Simulation summary

* SrLa2AlO (P4/mmm): HSE06 hybrid DFT density of states N(E) averaged over approximately EF ± 0.2 eV 0.320 states/eV per atom, shear modulus (VRH average) 41.68 GPa, Young's modulus E in the Hill approximation 102.1 GPa, stiffness matrix element C11 124.0 GPa, stiffness matrix element C12 39.98 GPa, stiffness matrix element C13 31.95 GPa
* GaGeMg₂ (R3m, #160): rev-vdW-DF2 density of states N(E) averaged over approximately EF ± 0.2 eV 0.408 states/eV per atom, average Fermi velocity 7.886 10⁵ m/s
* MoNbTa (Imma, #74): vdW-DF-C09 density of states N(E) averaged over approximately EF ± 0.2 eV 0.478 states/eV per atom
* AsSn (P6₃/mmc, #194): DFT-LDA density of states N(E) averaged over approximately EF ± 0.2 eV 0.222 states/eV per atom, average Fermi velocity 6.279 10⁵ m/s
* Al₂AuPt₂Ru (P4̄m2, #115): HSE06 hybrid DFT density of states N(E) averaged over approximately EF ± 0.2 eV 0.370 states/eV per atom, stiffness matrix element C11 155.0 GPa, stiffness matrix element C12 176.7 GPa, stiffness matrix element C13 152.1 GPa, stiffness matrix element C33 194.9 GPa, stiffness matrix element C44 60.74 GPa
* CMo₃NNb (Imm2, #44): MS-B86bl density of states N(E) averaged over approximately EF ± 0.2 eV 0.399 states/eV per atom
* NbRu₃TaW (P4mm, #99): DFT (PBEsol) density of states N(E) averaged over approximately EF ± 0.2 eV 0.988 states/eV per atom, shear modulus (VRH average) 69.79 GPa, Young's modulus E in the Hill approximation 192.1 GPa, stiffness matrix element C11 363.4 GPa, stiffness matrix element C12 155.0 GPa, stiffness matrix element C13 236.3 GPa
* Nb₃W₅ (Im3̄m, #229): r2SCAN+rVV10 density of states N(E) averaged over approximately EF ± 0.2 eV 0.450 states/eV per atom
* CHf₃N₄V₂ (P3m1, #156): HSE06 hybrid DFT density of states N(E) averaged over approximately EF ± 0.2 eV 0.168 states/eV per atom, degree of spin polarisation around EF 24.65 %, max. atomic spin moment ms 0.766 μ_B
* CSi₆Sn (P3m1, #156): v2-sregTM density of states N(E) averaged over approximately EF ± 0.2 eV 0.161 states/eV per atom
* Ag, ε_[110] = -2%, uniaxial: SCC-DFTB (tight binding) density of states N(E) averaged over approximately EF ± 0.2 eV 0.336 states/eV per atom, average Fermi velocity 11.70 10⁵ m/s, strain energy per atom 1.005 meV/atom, axial stress under uniaxial loading (tensile positive) -0.986 GPa
* ordered Ta₀.₅Nb₀.₅Al₃ (P4/mmm, #123): BEEF-vdW density of states N(E) averaged over approximately EF ± 0.2 eV 0.783 states/eV per atom
* AlNbTi (Imm2, #44): rMS-RPBEl density of states N(E) averaged over approximately EF ± 0.2 eV 0.971 states/eV per atom, average Fermi velocity 2.999 10⁵ m/s
* CGa₂Ni₂Y (P4/mmm, #123): WC density of states N(E) averaged over approximately EF ± 0.2 eV 0.440 states/eV per atom
* Ga4AlN4As (I-4m2), at 20 GPa: rev-vdW-DF2 density of states N(E) averaged over approximately EF ± 0.2 eV 0.079 states/eV per atom
* L12 Ni₃Ti (Pm3̄m, #221): HSE12s density of states N(E) averaged over approximately EF ± 0.2 eV 0.311 states/eV per atom, average Fermi velocity 2.678 10⁵ m/s
* ZrPtSe2Te2 (P3m1), +1.5% uniaxial strain along [11-20]: rVV10 density of states N(E) averaged over approximately EF ± 0.2 eV 0.236 states/eV per atom, strain energy per atom 1.526 meV/atom, axial stress under uniaxial loading (tensile positive) 1.255 GPa
* C₂Pb₅Si (R3m, #160): SG4 density of states N(E) averaged over approximately EF ± 0.2 eV 0.291 states/eV per atom
* PtAu4 (I4/m), +1.5% biaxial strain in the (100) plane: DFT-LDA density of states N(E) averaged over approximately EF ± 0.2 eV 0.323 states/eV per atom, strain energy per atom 2.519 meV/atom, average in-plane stress (tensile positive) 1.577 GPa
* Al₅Co₂ (C2/m, #12): r2SCAN meta-GGA density of states N(E) averaged over approximately EF ± 0.2 eV 0.343 states/eV per atom
* TiNb2Si2C5 (R3m), on the lattice of HfNb2Si2C5: HISS density of states N(E) averaged over approximately EF ± 0.2 eV 0.264 states/eV per atom
* Zr4Zn3In (P4/mmm), on the lattice of Zr4Au3In: DFT-LDA density of states N(E) averaged over approximately EF ± 0.2 eV 0.883 states/eV per atom
* Ag₂Al₂La (I4/mmm, #139), (110) in-plane biaxial strain of +1.5%, no out-of-plane cell relaxation: r2SCAN meta-GGA density of states N(E) averaged over approximately EF ± 0.2 eV 0.582 states/eV per atom, strain energy per atom 5.337 meV/atom, average in-plane stress (tensile positive) 2.511 GPa
* Zr6GaSi (Pm-3), on the lattice of Nb6GaSi: SG4 density of states N(E) averaged over approximately EF ± 0.2 eV 1.196 states/eV per atom
* AsB₄InSb₄ (R3m, #160): AM05 density of states N(E) averaged over approximately EF ± 0.2 eV 0.226 states/eV per atom
* P₂W (Cmc2₁, #36), (001) in-plane biaxial strain of +2%: r2SCAN meta-GGA density of states N(E) averaged over approximately EF ± 0.2 eV 0.189 states/eV per atom, strain energy per atom 14.93 meV/atom, average in-plane stress (tensile positive) 7.812 GPa
* NiRu₂W (P4/mmm, #123), ε_[001] = +2%, uniaxial: optB86b-vdW density of states N(E) averaged over approximately EF ± 0.2 eV 0.659 states/eV per atom, average Fermi velocity 4.265 10⁵ m/s, strain energy per atom 3.900 meV/atom, axial stress under uniaxial loading (tensile positive) 4.937 GPa
* InScSr (P4/nmm, #129): AM05 density of states N(E) averaged over approximately EF ± 0.2 eV 0.626 states/eV per atom
* Ge₃Sr₂Zn (Cm, #8): mBEEF density of states N(E) averaged over approximately EF ± 0.2 eV 0.169 states/eV per atom
* OSr₃Zn (Pm3̄m, #221): DFT-LDA density of states N(E) averaged over approximately EF ± 0.2 eV 0.956 states/eV per atom
* NbO (Pm-3m), +1% uniaxial strain along [111], other dimensions held: HSE12s density of states N(E) averaged over approximately EF ± 0.2 eV 0.214 states/eV per atom, strain energy per atom 1.750 meV/atom, axial stress under uniaxial loading (tensile positive) 4.621 GPa
* ScTi2N3 (Immm): DFT-LDA density of states N(E) averaged over approximately EF ± 0.2 eV 0.351 states/eV per atom